Calculated properties

Task: estimate the rMS-RPBEl result for CdGeK2S4 [No. 82] (in the unit cell of K2CdGeSe4).
Answer: calculated smallest direct gap 2.302 eV